DFT results

| formula | system | theory | remark | theoretical band gap (counting any defect levels) [eV] |
|---|---|---|---|---|
| vacancy-compensated Ca-doped Hf0.5Zr0.5O2 (monoclinic, P21/c) with 6.25% Ca on cation sites and 3.12% vacancies on O sites | Hf15Zr15Ca2O62 SQS supercell, one configuration, matched to the polar phase's (001) plane at +2% biaxial strain, own lowest-energy orientation | HSE06 on r2SCAN+rVV10 geometries | not checked against measurements | 5.3 |
| antipolar Pbca phase of HfO2 with 6.25% Ti substitution on the cation sublattice | Hf30Ti2O64 SQS supercell, one configuration, matched to the polar phase's (111) plane at +2% biaxial strain, own lowest-energy orientation | r²SCAN | not checked against measurements | 3.2 |